## Zr3Ni [P4/mmm]
HSE06 results
mean density of states in a window of roughly ±0.2 eV centred on EF: 0.683 states/eV per atom
average electron speed at the Fermi level: 3.880 10⁵ m/s
polycrystalline shear modulus in the Voigt-Reuss-Hill approximation: 45.20 GPa
VRH Young's modulus: 120.0 GPa
second-order elastic constant C11: 207.7 GPa
second-order elastic constant C12: 58.37 GPa

## L21 YPd2Sn, at 7.5 GPa
AM05 results
min. optical phonon freq. at Γ (imag. as negative): 86.48 cm-1

## Sc2LaSi6 [P6/mmm]
r2SCAN results
volume per atom: 18.5 A^3/atom

## Al5P4As [I-4m2], -1.2% uniaxial strain along [100]
MS-B86bl results
calculated direct band gap: 1.896 eV

## Cd4S3Te [Cm], -1.5% uniaxial strain along [100], other dimensions held
HSE06 results
remark: without LO-TO splitting
highest Γ-point phonon frequency: 285 cm-1

## PbS2 [I4/mcm]
SCAN+rVV10 results
volume per atom: 23.4 A^3/atom

## BaTaNO2 [P4mm]
LDA results
remark: doubtful: it includes the strain energy of another functional's geometry
heat of formation: -2.73 eV atom⁻¹

## AuCu2VSe4 [P-42m]
r2SCAN results
CBM effective mass: 1.54 m_0

## AlB2-type HfB2 [P6/mmm]
PET-OMAD-S (machine-learned potential) results
remark: without LO-TO splitting
highest Γ-point phonon frequency: 762 cm-1

## Ca2HfVN4 [P2/m]
WC results
mean density of states in a window of roughly ±0.2 eV centred on EF: 0.387 states/eV per atom

## LaLuNb2O8 [Cm], +2% biaxial strain in the (001) plane
HSE06 results
calculated direct band gap: 4.493 eV

## Hg4ZnSe2Te3 [R3m]
GAM results
heat of formation: -0.09 eV atom⁻¹

## Cd4Zn3S6Se [R3m], at 1 GPa
HSE06 results
volumetric strain: -1.548 %

## Fe3Ge [Fm-3m], -2.4% uniaxial strain along [111]
HSE06 results
calculated energy gap: 0.00 eV

## Ta9Sn2Pb [C2/m]
HSE03+SOC results
calculated energy gap: 0.00 eV

## InNbO4 [Pnc2], -2.4% biaxial strain in the (001) plane
r²SCAN+D3(BJ) results
calculated direct band gap: 4.020 eV